DFT results

electron-induced dipolar dissociation of gaseous SiH(NH2)2 into H⁻ and Si(NH2)2⁺; ωB97M-V//ωB97X-D3(BJ) (remark: not checked against measurements); reaction threshold energy from thermochemistry at 0 K: 9.08 eV
reaction HfCl(NH2)3(g) + e⁻ → HfCl(NH2)2⁺(g) + NH2(g) + 2e⁻; PBE0-D3(BJ)//ωB97X-D3(BJ) (remark: not checked against measurements); reaction threshold energy from thermochemistry at 0 K: 10.91 eV
the gas-phase dissociative ionization e⁻ + SnMe3(NHtBu) → SnMe3 + NHtBu⁺ (rearranged) + 2 e⁻; r²SCAN-D4//ωB97X-D3(BJ) (remark: not checked against measurements); reaction threshold energy from thermochemistry at 0 K: 7.82 eV
the gas-phase dissociative electron attachment e⁻ + CF3CF2CH3 → CH3CF2⁻ + CF3, parent molecule: 1,1,1,2,2-pentafluoropropane; PBE0-D3(BJ)//ωB97X-D3(BJ) (remark: not checked against measurements); reaction threshold energy from thermochemistry at 0 K: 3.37 eV
gas-phase dissociative electron attachment e⁻ + TiCp(OH) → Ti(OH) + Cp⁻; B2GP-PLYP-D3(BJ)//ωB97X-D3(BJ) (remark: not checked against measurements; a ground state's spin is unsure); reaction threshold energy from thermochemistry at 0 K: 2.83 eV
the gas-phase dissociative ionization e⁻ + GeF2Br2 → GeF2Br + Br⁺ + 2 e⁻; ωB97M-V//ωB97X-D3(BJ) (remark: not checked against measurements); reaction threshold energy from thermochemistry at 0 K: 14.88 eV
the gas-phase ion-pair formation e⁻ + TiCl(OH)3 → TiCl(OH)2⁺ + OH⁻ + e⁻; B2GP-PLYP-D3(BJ)//ωB97X-D3(BJ) (remark: not checked against measurements); reaction threshold energy from thermochemistry at 0 K: 10.60 eV
gas-phase dissociative ionization e⁻ + Mo(iPrCp)H → Mo(iPrCp)⁺ (rearranged) + H + 2 e⁻; B2GP-PLYP-D3(BJ)//ωB97X-D3(BJ) (remark: not checked against measurements; a ground state's spin is unsure); reaction threshold energy from thermochemistry at 0 K: 8.56 eV
electron-induced dipolar dissociation of gaseous VI4 into I⁻ and VI3⁺; PBE0-D3(BJ)//ωB97X-D3(BJ) (remark: not checked against measurements); reaction threshold energy from thermochemistry at 0 K: 7.26 eV
the gas-phase dissociative ionization e⁻ + 1-C4F8 → C2F5⁺ + C2F3 + 2 e⁻, parent molecule: octafluoro-1-butene; r²SCAN-D4//ωB97X-D3(BJ); reaction threshold energy from thermochemistry at 0 K: 13.54 eV
gas-phase reaction e + CrBr3 → CrBr2 + Br⁺ + 2e; ωB97M-V//ωB97X-D3(BJ) (remark: not checked against measurements); reaction threshold energy from thermochemistry at 0 K: 13.77 eV
the gas-phase dissociative electron attachment e⁻ + NH2OH → H2NO⁻ + H, parent molecule: hydroxylamine; B2GP-PLYP-D3(BJ)//ωB97X-D3(BJ) (remark: not checked against measurements); reaction threshold energy from thermochemistry at 0 K: 2.99 eV
gas-phase ion-pair process e⁻ + Zn(NH2)2 → Zn(NH2)⁺ + NH2⁻ + e⁻; r²SCAN-D4//ωB97X-D3(BJ) (remark: not checked against measurements); reaction threshold energy from thermochemistry at 0 K: 11.05 eV
gas-phase dissociative ionization e⁻ + InH2(NEtMe) → InH(NEtMe) + H⁺ + 2 e⁻; ωB97M-V//ωB97X-D3(BJ) (remark: not checked against measurements); reaction threshold energy from thermochemistry at 0 K: 16.53 eV
gas-phase dissociative ionization e⁻ + Si(NMe2)2(OEt) → Si(NMe2)2 + OEt⁺ (rearranged) + 2 e⁻; B2GP-PLYP-D3(BJ)//ωB97X-D3(BJ) (remark: not checked against measurements); reaction threshold energy from thermochemistry at 0 K: 9.22 eV
the gas-phase dissociative electron attachment e⁻ + Zn(allyl)Me → Zn(allyl)⁻ + CH3; PBE0-D3(BJ)//ωB97X-D3(BJ) (remark: not checked against measurements); reaction threshold energy from thermochemistry at 0 K: 1.78 eV
electron-induced dipolar dissociation of gaseous CuCl(NH3) into Cl⁻ and Cu(NH3)⁺; r²SCAN-D4//ωB97X-D3(BJ) (remark: not checked against measurements); reaction threshold energy from thermochemistry at 0 K: 7.52 eV
EI fragmentation BF(OH)2 + e⁻ → [OH]⁺ + BF(OH) + 2e⁻ (gas phase); ωB97M-V//ωB97X-D3(BJ) (remark: not checked against measurements); reaction threshold energy from thermochemistry at 0 K: 19.36 eV
the gas-phase dissociative ionization e⁻ + FeCpEt(CO) → FeCpEt + CO⁺ + 2 e⁻; r²SCAN-D4//ωB97X-D3(BJ) (remark: not checked against measurements; a ground state's spin is unsure); reaction threshold energy from thermochemistry at 0 K: 15.60 eV
the gas-phase ion-pair formation e⁻ + Et2S2 → CH3CH2SS⁻ + C2H5⁺ + e⁻, parent molecule: diethyl disulfide; PBE0-D3(BJ)//ωB97X-D3(BJ) (remark: not checked against measurements); reaction threshold energy from thermochemistry at 0 K: 8.93 eV
the gas-phase ion-pair formation e⁻ + Ni(CO)2(py) → Ni(CO)(py)⁻ + CO⁺ + e⁻, py: pyridine; PBE0-D3(BJ)//ωB97X-D3(BJ) (remark: not checked against measurements; the double hybrid and the other functionals disagree); reaction threshold energy from thermochemistry at 0 K: 14.56 eV
dissociative electron attachment to gas-phase CH2FBr yielding Br⁻ and CH2F; B2GP-PLYP-D3(BJ)//ωB97X-D3(BJ) (remark: not checked against measurements); reaction threshold energy from thermochemistry at 0 K: -0.40 eV
electron-induced dipolar dissociation of gaseous CF3CHFCHF2 into F⁻ and CF3CHFCHF⁺, parent molecule: 1,1,1,2,3,3-hexafluoropropane; B2GP-PLYP-D3(BJ)//ωB97X-D3(BJ) (remark: not checked against measurements); reaction threshold energy from thermochemistry at 0 K: 10.55 eV
gas-phase dissociative ionization e⁻ + BCpCl2 → BCl2⁺ + Cp + 2 e⁻; B2GP-PLYP-D3(BJ)//ωB97X-D3(BJ) (remark: not checked against measurements); reaction threshold energy from thermochemistry at 0 K: 10.95 eV